r²SCAN+rVV10 gives the reaction N-H* + MoOF4 → N-MoF4(OH)* on AlN(0001), with NH2 on three in four of the top Al atoms and NH3 on the rest (1.00 nm² cell) (remark: other bonds change too; the polar slab has an unscreened field) a Bader partial charge on the reacting H atom in the transition-state structure of 0.56 e, a Bader partial charge on the reacting Mo atom in the transition-state structure of 2.89 e and a Bader partial charge on the reacting O atom in the transition-state structure of -1.00 e.